First-principles data

Co2FeGeO6 (R3) | r2SCAN+U | specific heat at constant volume at 298 K 0.528 kJ/(kg K)
ScPdSr2O6 (P2_1/c) | r2SCAN | rms vibrational amplitude of Sr in the a direction at 298 K 0.087 Å | root-mean-square displacement of strontium atoms along b at 298 K 0.092 Å | r.m.s. amplitude of thermal vibration of Sr along the c-axis at T = 298 K 0.087 Å | rms vibrational amplitude of Pd in the a direction at 298 K 0.052 Å | root-mean-square displacement of palladium atoms along b at 298 K 0.053 Å | r.m.s. amplitude of thermal vibration of Pd along the c-axis at T = 298 K 0.052 Å
RbBa4Sb3O (I4/mcm), electrons | HSE06 + SOC | Seebeck coefficient α for a doping density of 1e+18/cm³ at 600 K -740 uV/K | Seebeck coefficient α for a doping density of 1e+19/cm³ at 600 K -542 uV/K | Seebeck coefficient α for a doping density of 1e+20/cm³ at 600 K -342 uV/K | Seebeck coefficient α for a doping density of 1e+21/cm³ at 600 K -134 uV/K
SbAs3Se6 (P2_1/m) | r2SCAN and r2SCAN+rVV10 | static dielectric constant 70.3